{"compound": "SiTe", "space_group": "P2_1/c", "method": "r²SCAN+rVV10", "ΔEf [eV atom⁻¹]": -0.02}